Relaxed structures from a DFT study of these cases:
- C on O's site with added H near the interface of amorphous HfO2 on amorphous In3GaZn2O8
- C on O's site near the interface of amorphous HfO2 on amorphous In3GaZn2O8

They can include metastable forms and reference structures, such as a clean host or a free molecule. Learned potentials proposed many of the starting structures, and made any amorphous part.

A periodic cell (CGa10HHf40In30O159Zn20, charge +3), relaxed in r2SCAN:
261
Lattice="11 0 0 0 11 0 0 0 26.6804" pbc="T T T"
O 7.927 0.996 0.033
O 5.283 3.401 0.043
In 1.693 9.317 0.268
O 4.322 5.86 0.363
O 4.97 0.03 0.61
Ga 0.864 4.1 0.771
O 3.423 8.357 0.842
O 10.475 5.44 0.921
In 9.655 1.856 0.971
Zn 4.84 1.866 1.054
O 0.366 7.803 1.214
O 7.018 5.482 1.411
O 7.435 9.674 1.459
Zn 6.899 7.589 1.582
In 9.614 9.42 1.821
O 0.702 10.246 1.915
Zn 7.159 0.524 2.046
O 0.524 2.683 1.982
Zn 5.722 4.188 2.001
O 1.939 5.068 2.027
In 3.595 6.583 2.139
In 4.653 9.662 2.158
In 1.789 0.998 2.307
O 8.783 7.46 2.259
O 3.463 2.212 2.441
In 8.823 5.254 2.375
Ga 0.673 6.404 2.433
O 9.18 0.433 2.493
O 6.243 2.323 2.613
O 9.046 3.197 2.797
O 5.295 7.759 2.818
O 3.023 10.483 3.285
O 4.64 5.131 3.381
Zn 3.179 3.822 3.515
O 2.019 7.215 3.528
O 5.765 10.838 3.584
O 10.527 5.743 3.706
In 1.46 9.171 3.696
Zn 4.737 1.449 3.868
Zn 7.639 2.478 3.988
In 10.928 3.479 3.99
O 10.309 9.179 3.986
O 0.636 1.298 4.234
O 7.87 5.628 4.313
In 9.863 0.206 4.5
In 9.136 7.435 4.489
In 5.812 6.63 4.577
O 7.982 0.795 5.044
O 1.82 4.012 4.992
O 7.209 8.175 4.963
O 4.157 2.734 5.161
In 6.703 10.078 5.277
O 9.799 3.725 5.694
O 3.896 7.173 5.684
O 7.064 3.09 5.819
Ga 8.104 4.657 5.9
O 1.785 9.364 5.858
In 1.614 0.606 6.03
In 2.394 5.789 5.984
Zn 5.317 3.852 6.322
O 6.234 5.582 6.327
Ga 2.682 2.896 6.406
O 9.79 7.827 6.465
O 4.646 10.01 6.465
O 10.604 10.996 6.527
Ga 3.311 8.601 6.629
Zn 0.118 9.072 6.967
O 5.231 1.075 7.108
In 7.564 1.482 7.113
C 4.491 0.093 7.173
O 7.4 10.39 7.233
O 3.587 4.333 7.266
O 0.928 5.761 7.38
O 8.705 5.241 7.58
In 10.62 4.033 7.657
H 3.636 0.115 7.844
O 1.242 2.617 7.781
Ga 9.085 7.013 7.912
O 9.203 2.314 8.076
Zn 6.353 6.009 8.168
O 2.881 8.146 8.327
In 10.21 0.473 8.559
O 6.245 4.005 8.679
O 7.488 7.535 8.737
O 0.478 9.73 8.821
Zn 1.431 6.712 9.01
In 6.954 9.609 9.08
O 10.357 7.046 9.263
In 4.262 4.433 9.403
O 7.233 1.263 9.469
Zn 1.918 2.099 9.486
In 8.022 3.48 9.641
O 4.906 10.332 9.602
O 8.994 10.029 9.719
Zn 5.374 1.263 9.769
O 3.897 2.432 9.771
O 10.101 4.258 9.785
O 5.249 6.355 9.821
In 2.522 9.617 9.765
O 2.617 5.596 10.185
Ga 10.445 8.78 10.271
O 10.433 1.209 10.473
O 2.237 0.463 10.588
O 1.292 7.991 10.697
Ga 9.807 5.918 10.773
In 6.999 7.034 11.003
O 8.015 5.247 11.113
O 6.609 9.053 11.146
In 8.461 0.618 11.168
O 1.601 2.927 11.248
In 3.784 7.071 11.182
O 9.148 7.667 11.341
O 8.412 2.701 11.645
In 10.532 3.035 11.625
O 3.516 9.068 11.645
Ga 5.119 10.06 11.604
Zn 0.748 0.404 11.869
In 3.522 1.944 11.929
O 5.388 0.9 11.993
O 4.021 4.057 12.086
In 2.001 4.776 12.116
O 10.822 9.684 12.054
O 10.854 5.231 12.169
O 5.435 6.722 12.558
In 1.329 8.313 12.818
Zn 8.032 4.194 12.88
O 8.023 10.739 12.961
O 10.762 1.516 13.148
O 2.619 6.577 13.12
In 9.124 8.837 13.107
Ga 4.974 5.058 13.276
O 2.533 0.927 13.472
O 5.213 9.902 13.629
O 6.386 4.031 13.766
O 10.688 7.491 13.862
O 1.21 3.911 13.952
Zn 5.873 8.061 13.982
O 7.727 7.736 14.074
Hf 6.409 0.418 14.271
Zn 3.366 10.367 14.344
O 9.198 4.542 14.381
Hf 10.956 5.573 14.389
Zn 9.802 0.696 14.713
Hf 1.176 2.014 14.704
O 2.264 8.737 14.669
O 4.338 5.288 15.012
O 5.189 1.894 15.052
O 8.12 0.312 15.405
Hf 3.163 6.991 15.388
O 0.517 10.926 15.365
Zn 8.291 6.719 15.56
O 10.44 2.398 15.674
O 4.924 7.993 15.659
Hf 5.843 3.866 15.765
O 1.488 5.916 15.805
O 2.479 2.359 16.208
O 9.992 5.923 16.245
O 5.881 10.751 16.17
O 7.502 2.728 16.327
O 3.131 10.705 16.281
Hf 9.244 3.842 16.439
O 7.008 5.393 16.369
Hf 1.376 9.722 16.691
Hf 4.368 1.179 16.859
O 7.672 7.91 17.059
Hf 5.85 8.915 17.215
Hf 7.833 0.877 17.34
O 4.702 3.36 17.332
O 2.539 7.81 17.277
O 10.833 8.259 17.375
O 0.157 4.095 17.581
Hf 0.667 6.384 17.654
O 9.535 10.656 17.67
Hf 2.037 3.29 17.906
O 8.643 4.608 18.231
O 5.987 1.252 18.325
O 9.258 2.053 18.258
Hf 9.08 8.78 18.346
Hf 7.107 5.997 18.35
O 5.335 7.364 18.415
O 4.532 9.892 18.519
O 7.268 10.008 18.516
O 1.326 10.649 18.483
O 3.39 1.859 18.675
O 2.218 5.158 18.7
O 0.917 2.119 19.122
Hf 10.519 0.542 19.25
O 6 4.795 19.343
Hf 10.085 3.651 19.443
Hf 3.643 8.132 19.379
Hf 5.273 2.975 19.454
O 10.716 5.849 19.505
O 8.379 7.155 19.494
O 1.532 7.699 19.738
O 10.046 9.456 20.014
Hf 5.947 10.692 20.045
Hf 2.548 0.654 20.107
O 6.86 2.42 20.523
Hf 1.575 5.753 20.63
O 4.559 1.02 20.739
O 9.866 1.922 20.72
O 3.668 6.558 20.657
O 2.766 9.688 20.738
O 8.77 4.478 20.767
O 5.133 9.024 20.908
O 0.682 0.164 21.018
O 0.536 3.968 21.039
Hf 9.342 6.33 21.146
O 4.335 3.666 21.165
Hf 0.751 9.053 21.191
O 7.386 10.658 21.388
O 2.35 1.901 21.741
O 0.155 6.959 21.886
Hf 7.53 3.454 22.008
Hf 0.368 2.124 22.093
O 8.074 7.604 22.088
Hf 4.45 5.472 22.219
O 6.464 5.184 22.393
O 2.313 5.591 22.529
Hf 3.963 9.117 22.592
Hf 4.197 2.14 22.683
Hf 8.266 9.515 22.653
O 2.017 8.543 22.823
O 10.275 9.396 22.812
O 4.243 0.013 23.142
O 8.901 5.372 23.129
O 6.245 2.33 23.299
O 8.956 2.581 23.292
O 4.867 7.356 23.273
O 4.116 4.049 23.668
O 0.665 0.654 23.76
O 0.497 3.222 23.828
Hf 7.289 6.592 23.789
Hf 1.43 6.841 23.789
O 7.316 8.647 24.25
O 8.648 10.889 24.301
Hf 9.794 4.154 24.521
O 3.304 1.848 24.613
Hf 7.58 1.685 24.705
Hf 10.557 10.249 24.696
O -0.001 5.888 24.877
O 3.755 9.165 24.869
O 6.16 0.197 25.029
O 5.798 5.807 25.023
O 2.865 6.274 25.043
Hf 4.136 0.082 25.275
Hf 1.239 1.871 25.322
O 0.62 8.47 25.258
O 8.083 3.51 25.494
O 8.457 6.338 25.545
Hf 3.88 4.389 25.628
Hf 4.54 7.405 25.626
Hf 7.338 9.834 26.06
O 10.829 0.575 26.217
O 10.652 3.144 26.226
O 2.203 3.536 26.303
Zn 6.977 4.871 26.274
Hf 10.167 7.088 26.277
O 9.338 9.085 26.281
O 2.37 0.29 26.436
O 6.098 8.28 26.547

A periodic cell (CGa10HHf40In30O159Zn20, charge +2, net moment 1 μB), relaxed in r2SCAN:
261
Lattice="11 0 0 0 11 0 0 0 26.6804" pbc="T T T"
O 7.933 0.976 0.006
O 4.346 5.728 0.327
In 1.681 9.251 0.269
O 5.03 0.014 0.528
O 3.427 8.267 0.725
Ga 0.837 4.079 0.766
O 10.446 5.437 0.855
In 9.663 1.831 0.964
Zn 5.072 1.902 1.021
O 0.253 7.843 1.183
O 6.985 5.391 1.393
O 7.484 9.658 1.458
Zn 6.887 7.507 1.566
In 1.936 0.999 1.905
O 0.553 2.6 1.934
In 9.641 9.395 1.859
O 0.741 10.257 1.925
O 1.883 5.072 1.977
In 4.75 9.542 1.983
In 3.61 6.466 2.097
Zn 7.247 0.462 2.164
O 8.743 7.43 2.234
O 3.565 2.227 2.288
In 8.83 5.239 2.314
Zn 5.914 4.172 2.4
Ga 0.683 6.455 2.403
O 9.275 0.421 2.5
O 6.389 2.321 2.472
O 9.098 3.199 2.766
O 5.283 7.654 2.787
O 3.121 10.544 3.078
O 2.08 7.353 3.248
O 5.801 10.764 3.429
O 4.593 5.042 3.464
Zn 3.19 3.663 3.562
O 10.5 5.781 3.645
In 1.551 9.27 3.687
Zn 4.379 1.012 3.803
Zn 7.673 2.448 3.947
In 10.888 3.55 3.997
O 10.311 9.184 4.046
O 7.772 5.542 4.271
In 9.056 7.367 4.438
In 9.994 0.31 4.549
O 0.661 1.578 4.552
In 5.724 6.552 4.656
O 7.981 0.724 4.902
O 1.776 4.077 4.901
O 7.154 8.069 4.95
O 3.88 2.316 5.087
In 6.573 9.971 5.201
O 6.984 3.071 5.67
O 9.708 3.821 5.719
O 3.867 6.936 5.731
O 1.678 8.899 5.716
Ga 7.948 4.644 5.942
In 2.042 2.268 6.117
O 4.607 9.736 6.107
In 2.512 5.503 6.249
H 1.892 10.9 6.268
Zn 5.133 3.326 6.401
O 6.157 5.419 6.404
O 9.721 7.576 6.422
Zn 10.898 9.036 6.364
Ga 3.288 8.49 6.518
O 10.273 10.809 6.575
In 7.575 1.405 6.92
O 7.292 10.341 7.104
C 2.37 0.184 7.214
O 5.468 1.524 7.32
Ga 4.357 0.08 7.381
O 3.588 4.089 7.368
O 0.922 5.649 7.5
In 10.515 4.076 7.668
O 8.556 5.193 7.715
O 0.875 2.445 7.911
Ga 9.024 6.982 7.959
O 8.995 2.322 8.12
Zn 6.163 6.204 8.066
O 2.805 8.125 8.278
O 1.584 10.905 8.279
In 10.399 0.687 8.405
O 7.447 7.592 8.749
O 6.149 3.678 9.027
Zn 1.413 6.826 8.97
In 6.971 9.739 9.007
O 4.747 10.354 9.071
O 10.317 7.055 9.314
Zn 5.591 1.713 9.357
In 4.173 4.393 9.414
Zn 1.919 1.968 9.516
O 9.329 9.977 9.523
In 8.068 3.607 9.641
O 7.201 0.765 9.665
In 2.767 9.713 9.701
O 3.844 2.36 9.814
O 10.13 4.275 9.816
O 5.266 6.3 9.773
O 2.586 5.705 10.211
O 10.526 1.18 10.433
Ga 10.34 8.738 10.418
O 1.208 8.325 10.572
O 2.321 0.406 10.837
Ga 9.811 5.915 10.811
In 7.01 7.07 10.934
O 6.51 9.088 10.983
O 8.03 5.279 11.148
In 8.596 0.556 11.161
O 1.622 2.953 11.238
In 3.857 7.077 11.159
O 9.1 7.683 11.434
O 8.463 2.679 11.598
In 10.575 3.018 11.587
O 3.653 9.075 11.577
Ga 5.223 10.079 11.806
Zn 0.761 0.373 11.916
In 3.576 1.901 11.909
O 4.044 4.076 12.033
In 2.024 4.789 12.106
O 5.419 0.873 12.221
O 10.879 5.265 12.186
O 10.744 9.718 12.188
O 5.489 6.719 12.53
In 1.33 8.364 12.783
Zn 8.059 4.133 12.872
O 7.988 10.678 12.929
O 2.615 6.641 13.06
O 10.785 1.529 13.151
Ga 5.021 5.038 13.226
In 9.121 8.841 13.245
O 2.623 1.004 13.574
O 5.246 9.823 13.722
O 6.409 4.011 13.764
O 10.728 7.497 13.872
O 1.24 3.94 13.951
O 7.728 7.698 14.131
Zn 5.876 7.965 14.05
Hf 6.399 0.442 14.258
O 9.205 4.529 14.382
Hf 10.959 5.572 14.384
Zn 3.375 10.396 14.378
O 2.285 8.762 14.629
Zn 9.841 0.72 14.74
Hf 1.216 2.049 14.693
O 4.334 5.306 14.941
O 5.191 1.911 15.086
O 8.127 0.383 15.366
Hf 3.145 7.005 15.353
O 0.535 10.928 15.36
Zn 8.291 6.694 15.614
O 10.472 2.411 15.684
O 4.903 7.968 15.702
Hf 5.824 3.886 15.764
O 1.491 5.92 15.798
O 2.482 2.383 16.226
O 9.996 5.925 16.241
O 5.902 10.77 16.185
O 7.493 2.765 16.329
O 3.139 10.705 16.309
Hf 9.258 3.834 16.436
O 6.94 5.435 16.384
Hf 1.375 9.728 16.701
Hf 4.361 1.198 16.87
O 7.656 7.933 17.065
O 2.506 7.83 17.248
Hf 5.835 8.937 17.23
Hf 7.81 0.895 17.318
O 4.693 3.396 17.34
O 10.811 8.277 17.366
O 0.15 4.112 17.587
O 9.508 10.677 17.65
Hf 0.663 6.407 17.651
Hf 2.026 3.311 17.918
O 9.244 2.079 18.233
O 8.627 4.638 18.207
O 5.974 1.273 18.318
Hf 9.063 8.8 18.347
Hf 7.084 6.016 18.365
O 5.326 7.392 18.439
O 4.52 9.917 18.525
O 7.255 10.03 18.525
O 1.304 10.666 18.475
O 3.379 1.88 18.674
O 2.206 5.187 18.693
O 0.903 2.129 19.118
Hf 10.495 0.564 19.235
Hf 10.06 3.681 19.435
O 5.988 4.82 19.367
Hf 3.634 8.16 19.398
Hf 5.261 2.997 19.452
O 10.696 5.877 19.49
O 8.36 7.182 19.498
O 1.518 7.726 19.725
O 10.034 9.485 19.996
Hf 5.931 10.716 20.05
Hf 2.523 0.673 20.098
O 6.848 2.428 20.507
Hf 1.55 5.778 20.623
O 3.647 6.574 20.646
O 4.537 1.04 20.727
O 9.835 1.944 20.701
O 8.735 4.505 20.738
O 2.741 9.711 20.737
O 5.108 9.043 20.906
O 0.652 0.183 21.003
O 0.508 3.991 21.021
O 4.299 3.68 21.136
Hf 9.317 6.35 21.151
Hf 0.724 9.073 21.191
O 7.363 10.666 21.393
O 2.316 1.92 21.717
O 0.135 6.985 21.866
Hf 7.513 3.468 22
Hf 0.335 2.135 22.076
O 8.054 7.619 22.096
Hf 4.431 5.486 22.204
O 6.44 5.19 22.385
O 2.288 5.616 22.513
Hf 3.94 9.134 22.6
Hf 4.17 2.15 22.657
Hf 8.22 9.531 22.68
O 1.992 8.569 22.818
O 10.236 9.399 22.803
O 4.228 0.035 23.116
O 8.879 5.371 23.099
O 6.211 2.351 23.259
O 8.919 2.599 23.29
O 4.824 7.356 23.258
O 4.057 4.056 23.619
O 0.61 0.664 23.722
O 0.466 3.239 23.803
Hf 7.276 6.591 23.8
Hf 1.415 6.859 23.789
O 7.262 8.648 24.265
O 8.624 10.914 24.287
Hf 9.755 4.173 24.524
O 3.229 1.836 24.561
Hf 7.522 1.715 24.713
Hf 10.517 10.249 24.694
O 10.972 5.9 24.835
O 3.784 9.187 24.846
O 6.151 0.189 24.958
O 5.787 5.811 25
O 2.836 6.292 25.042
O 0.609 8.477 25.235
Hf 4.143 0.109 25.26
Hf 1.194 1.892 25.264
O 8.075 3.528 25.497
O 8.434 6.336 25.514
Hf 3.866 4.303 25.591
Hf 4.516 7.378 25.606
Hf 7.311 9.86 26.081
O 10.855 0.561 26.204
O 10.628 3.132 26.198
Hf 10.123 7.092 26.237
O 9.308 9.096 26.233
O 5.349 3.148 26.281
O 2.179 3.499 26.291
Zn 6.78 4.706 26.294
O 2.382 0.289 26.484
O 6.05 8.289 26.6

A periodic cell (CGa10HHf40In30O159Zn20, charge +1), relaxed in r2SCAN:
261
Lattice="11 0 0 0 11 0 0 0 26.6804" pbc="T T T"
O 7.89 1.012 0.009
In 1.67 9.31 0.273
O 4.291 5.788 0.356
O 5.033 0.021 0.515
Ga 0.84 4.163 0.776
O 3.406 8.304 0.753
In 9.622 1.882 0.948
O 10.447 5.425 0.892
Zn 5 1.899 0.99
O 0.334 7.856 1.153
O 6.955 5.389 1.424
Zn 6.882 7.536 1.51
O 7.459 9.668 1.458
O 8.834 7.374 1.659
In 9.626 9.417 1.827
O 0.506 2.703 1.932
O 0.71 10.282 1.931
In 1.843 1.055 2.001
In 4.707 9.568 1.987
O 1.873 5.153 2.052
Zn 7.22 0.473 2.159
O 3.502 2.292 2.24
In 3.581 6.52 2.157
Zn 5.836 4.139 2.294
In 8.82 5.287 2.327
Ga 0.698 6.561 2.449
O 9.235 0.44 2.47
O 6.277 2.28 2.555
O 9.03 3.221 2.769
O 5.284 7.674 2.768
O 3.118 10.621 3.057
O 4.609 5.06 3.443
O 2.051 7.488 3.353
O 5.779 10.736 3.428
Zn 3.208 3.691 3.592
Zn 4.488 1.129 3.693
O 10.493 5.891 3.672
In 1.538 9.417 3.781
Zn 7.619 2.494 3.989
In 10.869 3.483 3.956
O 10.313 9.143 3.978
O 0.661 1.361 4.238
O 7.872 5.568 4.287
In 9.929 0.226 4.506
In 5.81 6.586 4.59
In 9.226 7.358 4.615
O 7.324 8.15 4.56
O 7.924 0.726 4.877
O 1.731 3.836 4.936
O 3.939 2.357 5.026
In 6.618 9.943 5.148
O 3.77 6.777 5.587
O 9.735 3.723 5.695
O 7.012 3.084 5.779
O 2.25 9.595 5.805
In 2.021 1.77 5.855
Ga 7.986 4.657 5.975
In 2.579 5.234 6.277
O 4.974 9.306 6.337
Zn 5.143 3.102 6.432
O 6.372 5.703 6.387
Ga 3.433 8.283 6.539
O 10.084 0.128 6.59
O 9.632 7.729 6.609
C 2.477 10.781 6.644
In 7.747 1.334 6.949
O 7.475 10.181 7.067
O 5.547 1.262 7.206
Zn 9.343 9.489 7.235
Ga 4.372 10.83 7.295
O 3.879 4.155 7.436
O 0.971 5.465 7.494
H 1.751 10.7 7.45
In 10.595 3.892 7.668
O 8.686 5.077 7.728
O 1.018 2.227 7.879
Zn 6.039 6.315 8.065
Ga 9.055 6.838 8.072
O 9.09 2.295 8.206
O 2.891 7.934 8.257
In 10.584 0.65 8.545
O 7.46 7.509 8.791
O 6.227 3.606 8.995
Zn 1.47 6.663 8.962
In 6.87 9.666 9.01
O 0.645 9.856 9.02
O 4.702 10.263 9.057
Zn 5.581 1.666 9.223
O 10.438 7.01 9.314
O 9.107 9.817 9.294
Zn 2.037 2.064 9.494
In 4.321 4.385 9.501
O 7.165 0.719 9.56
In 8.133 3.645 9.637
In 2.646 9.619 9.64
O 3.928 2.358 9.837
O 5.262 6.341 9.809
O 10.201 4.257 9.857
O 2.654 5.523 10.213
Ga 10.511 8.833 10.165
O 10.363 1.115 10.545
O 2.322 0.433 10.683
O 1.502 7.915 10.725
Ga 9.885 5.951 10.848
In 7.019 7.069 10.971
O 6.548 9.102 11.036
In 3.72 7.111 11.121
In 8.416 0.6 11.162
O 8.078 5.294 11.154
O 1.608 2.889 11.253
O 9.147 7.702 11.317
O 8.415 2.699 11.622
In 10.552 2.981 11.628
O 3.654 9.133 11.569
Zn 0.767 0.348 11.825
Ga 5.217 10.058 11.825
In 3.604 1.841 11.902
O 10.843 9.628 12.006
O 4.06 3.996 12.093
In 2.044 4.725 12.123
O 5.481 0.853 12.228
O 10.906 5.24 12.225
O 5.42 6.729 12.511
In 1.336 8.285 12.799
Zn 8.056 4.178 12.875
O 8.046 10.676 12.959
In 9.156 8.809 13.099
O 10.819 1.473 13.16
Ga 4.993 5.056 13.237
O 2.626 6.551 13.166
O 2.63 0.948 13.545
O 5.258 9.813 13.746
O 6.416 4.065 13.778
O 10.706 7.484 13.882
O 1.244 3.897 13.975
Zn 5.889 7.946 14.039
O 7.75 7.684 14.054
Hf 6.403 0.431 14.275
O 9.229 4.515 14.386
Hf 10.983 5.557 14.394
Zn 3.375 10.35 14.375
O 2.276 8.732 14.647
Zn 9.83 0.694 14.723
Hf 1.218 2 14.693
O 4.342 5.285 14.978
O 5.204 1.913 15.087
O 8.12 0.39 15.386
Hf 3.151 6.969 15.357
O 0.525 10.904 15.37
Zn 8.305 6.722 15.578
O 10.475 2.393 15.687
O 4.908 7.956 15.696
Hf 5.834 3.891 15.765
O 1.498 5.896 15.835
O 2.482 2.365 16.232
O 9.995 5.929 16.243
O 5.893 10.777 16.203
O 7.498 2.77 16.342
O 3.137 10.703 16.305
Hf 9.267 3.832 16.433
O 6.957 5.447 16.369
Hf 1.38 9.719 16.71
Hf 4.352 1.207 16.872
O 7.652 7.946 17.045
Hf 5.822 8.935 17.226
Hf 7.801 0.904 17.331
O 4.688 3.396 17.338
O 2.504 7.831 17.274
O 10.804 8.282 17.376
O 0.138 4.113 17.596
Hf 0.651 6.411 17.666
O 9.495 10.688 17.662
Hf 2.017 3.317 17.915
O 9.238 2.085 18.247
O 8.623 4.642 18.205
O 5.964 1.283 18.334
Hf 7.086 6.021 18.347
Hf 9.051 8.811 18.345
O 5.316 7.401 18.444
O 4.503 9.921 18.526
O 7.238 10.028 18.531
O 1.296 10.673 18.481
O 3.37 1.891 18.682
O 2.187 5.185 18.715
O 0.899 2.139 19.126
Hf 10.488 0.575 19.243
O 5.975 4.832 19.34
Hf 10.045 3.693 19.446
Hf 3.613 8.166 19.395
Hf 5.246 3.014 19.46
O 10.678 5.888 19.5
O 8.343 7.196 19.493
O 1.496 7.737 19.741
O 10.015 9.499 20.001
Hf 5.906 10.72 20.049
Hf 2.508 0.691 20.108
O 6.832 2.471 20.524
Hf 1.524 5.795 20.646
O 4.524 1.057 20.737
O 9.829 1.957 20.709
O 8.714 4.525 20.737
O 3.622 6.586 20.655
O 2.722 9.724 20.741
O 5.085 9.056 20.917
O 0.64 0.198 21.014
O 0.488 4.008 21.035
O 4.283 3.71 21.147
Hf 9.286 6.373 21.158
Hf 0.705 9.09 21.201
O 7.344 10.693 21.386
O 2.299 1.944 21.725
O 0.095 7.007 21.879
Hf 7.488 3.518 22.016
Hf 0.316 2.159 22.095
O 8.028 7.651 22.097
Hf 4.384 5.518 22.232
O 6.398 5.233 22.387
O 2.244 5.666 22.541
Hf 3.905 9.153 22.606
Hf 4.149 2.181 22.667
Hf 8.205 9.565 22.678
O 1.96 8.585 22.827
O 10.219 9.435 22.808
O 4.185 0.057 23.121
O 8.832 5.396 23.096
O 6.186 2.395 23.272
O 8.896 2.637 23.289
O 4.811 7.391 23.268
O 4.021 4.081 23.634
O 0.596 0.709 23.741
O 0.446 3.285 23.809
Hf 7.221 6.633 23.797
Hf 1.339 6.897 23.838
O 7.242 8.692 24.259
O 8.599 10.957 24.279
Hf 9.738 4.221 24.54
O 3.219 1.874 24.577
Hf 7.509 1.745 24.704
Hf 10.497 10.28 24.705
O 6.117 0.235 24.947
O 10.898 5.952 24.903
O 3.729 9.213 24.858
O 5.721 5.83 25.01
O 2.791 6.33 25.05
O 0.577 8.534 25.249
Hf 4.106 0.134 25.26
Hf 1.174 1.933 25.288
O 8.061 3.546 25.511
O 8.35 6.332 25.508
Hf 3.858 4.356 25.611
Hf 4.463 7.412 25.633
Hf 7.27 9.905 26.078
O 10.83 0.599 26.218
O 10.611 3.157 26.193
O 9.277 9.169 26.211
O 2.158 3.565 26.303
Zn 6.815 4.792 26.283
O 5.332 3.229 26.36
Hf 9.994 7.136 26.36
O 2.365 0.345 26.5
O 6.016 8.331 26.567
